Calculated properties

When cyclopentadiene adsorbed on Mo(111) is calculated with optB88-vdW//rev-vdW-DF2 (remark: the same calculation in rev-vdW-DF2 missed its lab check on binding energies), the harmonic free energy of adsorption at 10 Pa (200 °C) is -0.91 eV, the harmonic free energy of adsorption at 10 Pa (300 °C) is -0.63 eV and the harmonic free energy of adsorption at 10 Pa (400 °C) is -0.36 eV.
When Ru(0001) with adsorbed CH2CHCHCH2 is calculated with rev-vdW-DF2 (remark: this method missed its lab check on binding energies), the harmonic free energy of adsorption at 10 Pa (200 °C) is -1.20 eV, the harmonic free energy of adsorption at 10 Pa (300 °C) is -0.91 eV and the harmonic free energy of adsorption at 10 Pa (400 °C) is -0.63 eV.